[r2SCAN] rock-salt CsCl (Fm-3m), at 4 GPa: a-axis lattice constant = 6.606 Å, mass per unit volume = 3.879 g/cm3, mean nearest-neighbor separation = 3.303 Å, shortest Cl nearest-neighbour distance = 3.303 Å, maximum distance from Cl to its first-shell neighbors = 3.303 Å, volumetric strain = -16.05 %; vs experiment: CsCl (halite type, Fm-3m) at ambient pressure: density 3.23 g/cm³ (high-temperature phase); CsCl (β (rock salt), Fm-3m) at ambient pressure: a = 7.11 Å (above 730 K)